First-principles data

crystal & space group & system & theory & remark & formation energy [eV] \\
\hline
Li16Nb2N8O & R-3 & neutral Vac_N (site 1 of 2), 27-atom supercell, elemental reference states & LAK & doubtful: it includes the strain energy of another functional's geometry & 4.72 \\
Y2PdNiBi2 & R3m & neutral Bi vacancy (4-fold site), 24-atom cell, from the pure elements & MACE-MPA-0 (machine-learned potential) & - & 3.27 \\
EuCoPdAl9 & P-6m2 & neutral Pd_i, 24-atom supercell, elemental reference states & PET-OMat-S (machine-learned potential) & - & -0.57 \\
LiTi3S6 & P-3m1 & neutral Vac_Ti (site 1 of 2), 30-atom supercell, elemental reference states & PET-OMat-S (machine-learned potential) & doubtful: it includes the strain energy of another functional's geometry & 7.23 \\
ZrTiN2 & R-3m & neutral Vac_Zr, 32-atom supercell, elemental reference states & PBEsol & - & 3.26 \\
ScInAlN3 & P3m1 & neutral Vac_Al, 24-atom supercell, elemental reference states & PBEsol & doubtful: it includes the strain energy of another functional's geometry & 7.42 \\
In5P3Sb2 & Cm & neutral Vac_P (site 3 of 3), 30-atom supercell, elemental reference states & PBEsol+D3(BJ) & doubtful: it includes the strain energy of another functional's geometry & 2.55 \\
Ni3Si & P4/mmm & neutral Vac_Ni (site 1 of 2), 32-atom supercell at +2% equibiaxial strain parallel to (001), Si-rich growth conditions & PBEsol & - & 1.12 \\